| Formula | Space group | Case | Method | Remark | Result | measured |
|---|---|---|---|---|---|---|
| Cd2SnSiAs4 | Fmm2 | - | vdW-DF3-opt2 | doubtful: it includes the strain energy of another functional's geometry | energy relative to the I-4 order 40.61 meV/atom | - |
| WTi2S6 | C2/m | - | rev-vdW-DF2 | - | volume 19 Å³ per atom | - |
| VSi2 | Pnma | - | PET-OMat-S (machine-learned potential) | - | formation energy -0.4 eV per atom | VSi2 (P6222): formation enthalpy = -122 kJ/mol (298 K, Knudsen effusion mass spectrometry) |
| In5GaNAs5 | Cm | at 2 GPa | DFT (PBEsol) | - | density of states within about 0.4 eV of the Fermi level 0.125 states/eV per atom | - |
| Mg2MnN3 | P-1 | uniaxially strained by -3% along [001], zero transverse strain | SOGGA11 | - | largest spin moment on one atom 0.817 μB | - |
| CaTaNO2 | I4/mcm | - | PET-OMat-S (machine-learned potential) | without LO-TO splitting | highest zone-center phonon frequency 910 cm⁻¹ | - |
| UCr2 | Imma | - | r2SCAN meta-GGA | without LO-TO splitting | highest zone-center phonon frequency 354 cm⁻¹ | - |
| Pt3Ag5 | Cmmm | - | r2SCAN meta-GGA | - | formation energy 0.0 eV per atom | - |
| InB3N4 | Cm | - | HSE06 hybrid DFT | - | calculated band gap 1.5 eV | - |
| Cs3H2F | I4/mmm | - | r2SCAN meta-GGA | - | median energy of the optical transitions 9.928 eV; energy relative to the Cmcm structure 1.73 meV/atom | - |
| ScHf2Fe9 | R-3m | -1.5% uniaxial strain parallel to [0001] | DFT (PBEsol) | - | net magnetic moment 1.1 μB per atom | - |
| Mg5HgS4Se2 | P3m1 | under biaxial strain of -3% in the (11-20) plane | B1WC | - | onset of strong absorption (10 per μm) 4.176 eV; reflectance at 589 nm 15.56 %; refractive index at 589 nm 2.303; extinction coefficient at 589 nm 0.005; refractive index at 193 nm 2.916; extinction coefficient at 193 nm 0.834 | - |
| AuCu2GaS4 | P1 | - | PET-OMAD-S (machine-learned potential) | - | formation energy -0.3 eV per atom | - |
| CrTi2NbN4 | Cm | spins parallel | HSE06 hybrid DFT | - | net magnetic moment 0.2 μB per atom | - |
| Ir5Ag | P4/mmm | lattice fixed to that of Ir5Cu | PET-OMAD-S (machine-learned potential) | - | elastic constant C44 235.0 GPa; Poisson's ratio (Hill average) 0.269; longitudinal speed of sound in a polycrystal 5.583 km/s; transverse speed of sound in a polycrystal 3.140 km/s; elastic Debye temperature 434.6 K | - |
| LaH2Br | R-3m | - | r2SCAN+D3(BJ) | - | elastic constant C33 37.36 GPa; elastic constant C44 9.62 GPa; Poisson's ratio (Hill average) 0.243 | - |
| CoNi4Al5 | P3m1 | under 8 GPa | MS1 | - | calculated band gap 0.0 eV | - |
| Cu2CrGaO4 | P-3m1 | two-up, one-down spin sequence | DFT (PBEsol) | - | mean distance to the nearest neighbour 1.873 Å | - |
| SrAu3Ga | P4/nmm | - | HSE06 hybrid DFT | - | density of states within about 0.2 eV of the Fermi level 0.248 states/eV per atom | - |
| L21 MnFe2Si | - | under biaxial strain of +1% in the (001) plane | CHGNet 0.3.0 (machine-learned potential) | - | energy relative to the unstrained cell 0.504 meV/atom; mean in-plane stress, positive in tension 0.686 GPa | - |
| MgNi2O3 | C2/c | - | rigid-ion Morse (force field) | not the ground state | shear modulus (Hill average) 110.7 GPa; Young's modulus (Hill average) 276.7 GPa; highest zone-centre vibration of the computed cell 711.4 cm⁻¹; energy relative to the Immm order -0.064 meV/atom; Poisson's ratio (Hill average) 0.250; longitudinal speed of sound in a polycrystal 7.674 km/s | - |
| Ag2HgSiOTe3 | Cm | - | HSE06 hybrid DFT | - | formation energy -0.4 eV per atom | - |
| Sr3Ni | P6_322 | - | r2SCAN meta-GGA | - | volume 41 Å³ per atom | - |
| Na9PTe3 | Pm-3m | - | DFT (PBEsol) | without LO-TO splitting | highest zone-center phonon frequency 258 cm⁻¹ | - |
| LiPd2 | Fd-3m | - | OFR2 | - | formation energy -0.2 eV per atom | - |
| NbPd2 | Immm | - | DFT (PBEsol) | - | lattice constant a 2.805 Å; lattice constant b 3.906 Å; lattice constant c 8.344 Å; density 11.11 g/cm³; mean distance to the nearest neighbour 2.775 Å | - |
| MgZn3S3Se | Cm | - | G0W0+BSE | - | refractive index at 589 nm with excitons 2.397 | - |
| C15H7Cl2N4O2 | P2_1/c | under 0.5 GPa | HSE06+D3(BJ) | doubtful: the cell isn't fully relaxed | calculated smallest direct gap 0.789 eV; hole mass (harmonic mean over directions) 1.652 m_e | - |
| SnMo2S5Te | P3m1 | - | rev-vdW-DF2 | - | lowest optical phonon at the zone centre (negative if imaginary) 17.49 cm⁻¹ | - |
| LaVNO | P4/mmm | - | LDA (VWN) | - | density of states within about 0.4 eV of the Fermi level 0.768 states/eV per atom; largest spin moment on one atom 2.188 μB | - |
| Pd2CuSn | P4/mmm | - | vdW-DF3-opt1 | - | lowest optical phonon at the zone centre (negative if imaginary) 94.38 cm⁻¹ | - |
| In2SnGeGa2S6 | Amm2 | - | rMS-RPBEl | - | density of states within about 0.4 eV of the Fermi level 0.344 states/eV per atom | - |